Computed values

- rutile SnO2 (space group P42/mnm), N on O's site next to Zn on Sn's site, charge +2, C1 symmetry, local vibrational mode: the highest of 2 found about its light atoms: PBEsol at r2SCAN's lattice (remark: its lab check passed, but had no case like this) harmonic vibrational wavenumber 1010 cm⁻¹
- amorphous SiO₂ with a surface OH density of 4.1 nm⁻², band of the bend of OH bonded to Si (mixed with the motion of the slab's own bonds; the 3rd highest in wavenumber of 3 such; one mode per cell) at the reacting site before the step O-H* + Si(nPr)(OMe)3 → O-Si(nPr)(OMe)2* + MeOH, 1.5 nm² cell: rev-vdW-DF2 (remark: such values missed their lab check in r2SCAN+rVV10; one small patch, and a learned potential made the glass; less sure, as it couples to atoms that were held) ω_harm 817 cm⁻¹
- bare Ru(0001), band of the C-H stretch of CH3 bonded to N (the 2nd highest in wavenumber of 7 such; 2 modes per cell) at the reacting site after the step Ta(NMe2)5 → Ta(NMe2)4* + NMe2*, 1.0 nm² cell: PBEsol (remark: such values missed their lab check in r2SCAN+rVV10; another conformer than in r2SCAN+rVV10; the product may have lower forms) intensity-weighted band centre (harmonic) 3036 cm⁻¹
- CaF₂ (calcium fluoride) (space group Fm-3m), hydrogen–sodium complex (Hᵢ–Na_Ca), charge 0, C2v symmetry, local vibrational mode: the highest of 4, an asymmetric F-H-F stretch: RPBE at r2SCAN's lattice harmonic vibrational wavenumber 1651 cm⁻¹
- wurtzite gallium(III) nitride (space group P6₃mc), scandium–lithium complex (Sc_Ga–Li_Ga), charge -2, Cs symmetry, local vibrational mode: the 6th highest of 9, mainly a stretch of N-Li, in a phonon gap: r²SCAN (remark: its lab check passed, but had no case like this) harmonic vibrational wavenumber 493 cm⁻¹, harmonic wavenumber ν̃ of the ⁶Li-labeled defect (⁶Li replacing ⁷Li) 516 cm⁻¹, harmonic vibrational frequency with one ¹⁴N atom 2.05 Å from the defect's Li replaced by ¹⁵N 487 cm⁻¹
- zinc-blende GaAs (space group F-43m), N on As's site next to interstitial H, charge 0, C3v symmetry, local vibrational mode: the 2nd highest of 4, a bend or wag of H across its bond to N, 2-fold degenerate: RPBE at r2SCAN's lattice harmonic wavenumber for a supercell of 64 lattice sites with single-k-point sampling 920 cm⁻¹
- β-Si3N4(0001) with 6.0 NH2 and 6.0 NH per nm², band of the rock of CH3 bonded to N (the 2nd highest in wavenumber of 3 such; one mode per cell) at the reacting site after the step N-H* + Mo(NtBu)2(NMe2)2 → N-Mo(NtBu)2(NMe2)* + HNMe2, 1.5 nm² cell: r2SCAN+rVV10 (remark: such values missed their lab check in r2SCAN+rVV10; the product may have lower forms) ω_harm 1136 cm⁻¹, harmonic wavenumber with deuterium substituted for hydrogen 912 cm⁻¹
- m-hafnium dioxide, hydrogen–tungsten complex (Hᵢ–W_Hf), charge 0, C1 symmetry, local vibrational mode: the highest of 3, mainly a stretch of W-H: r²SCAN harmonic vibrational wavenumber 2157 cm⁻¹, ω_harm (defect H → D) 1531 cm⁻¹
- amorphous InGaZnO₄ with a surface OH density of 6.9 nm⁻², band of the bend of OH bonded to two Zn (mixed with the bend of OH bonded to Ga and In; the lower in wavenumber of 2 such; one mode per cell) at the reacting site before the step O-SiH2(NEt2)* + H2O → O-SiH2(OH)* + HNEt2 (earlier: SiH2(NEt2)2 binds at O-H and loses NEt2 as HNEt2), 1.2 nm² cell: rev-vdW-DF2 (remark: such values missed their lab check in r2SCAN+rVV10; one small patch, and a learned potential made the glass) ω_harm 719 cm⁻¹
- bare α-Al2O3(0001), band of the symmetric Si-C stretch of CH3 bonded to Si (mixed with the Al-O stretch of O bonded to three Al and Si; one mode per cell) at the reacting site after the step SiMe3Cl → SiMe3* + Cl*, 1.4 nm² cell: r2SCAN+rVV10 (remark: such values missed their lab check in r2SCAN+rVV10; other bonds also changed, which the equation doesn't show; the product may have lower forms; less sure, as it couples to atoms that were held) ω_harm 639 cm⁻¹
- zinc-blende indium(III) phosphide (space group F-43m), oxygen–oxygen complex (O_P–O_P), charge +2, C2v symmetry, local vibrational mode: the 2nd highest of 6, shared by the defect's O and O: r²SCAN (remark: the structure may be metastable in r2SCAN) harmonic vibrational wavenumber 393 cm⁻¹, harmonic wavenumber for a supercell of 64 lattice sites with single-k-point sampling 399 cm⁻¹, vibrational frequency in the harmonic approximation with both oxygen atoms of the defect as oxygen-18 rather than oxygen-16 374 cm⁻¹
- molybdenite (molybdenum(IV) sulfide) (space group P6₃/mmc), niobium–nitrogen complex (Nb_Mo–N_S), 2H polytype, at the measured lattice, charge -1, Cs symmetry, local vibrational mode: the 3rd highest of 4: RPBE harmonic vibrational wavenumber 525 cm⁻¹
- 4H-silicon carbide (space group P6₃mc), vacancy–phosphorus complex (V_Si–P_Si), 4H polytype, charge -1, Cs symmetry, local vibrational mode: the 2nd highest of 2, mostly of atoms other than the defect's P, in a phonon gap: HSE06 at r2SCAN's lattice (remark: its lab check passed, but had no case like this) harmonic vibrational wavenumber 735 cm⁻¹
- Si(100)-(2×1), with one H on each dimer atom, band of the antisymmetric deformation of CH3 bonded to N (mixed with the antisymmetric deformation of CH3 bonded to C; 6 modes per cell) at the reacting site after the step Si-H* + Hf(NEtMe)4 → Si-Hf(NEtMe)3* + HNEtMe, 1.2 nm² cell: r2SCAN+rVV10 (remark: the product may have lower forms) harmonic infrared absorption frequency for surface-normal polarisation 1478 cm⁻¹, harmonic IR band position for light polarized parallel to the surface 1473 cm⁻¹
- clean (110) surface of molybdenum, band of the bend of CH bonded to two C and N (mixed with the rock of CH3 bonded to C; C-C stretch of CH3 bonded to C; the lower in wavenumber of 2 such; 2 modes per cell) at the reacting site after the step SiH3(NiPr2) → SiH3* + NiPr2*, 1.1 nm² cell: rev-vdW-DF2 (remark: such values missed their lab check in r2SCAN+rVV10; the product may have lower forms) intensity-weighted band centre (harmonic) 1177 cm⁻¹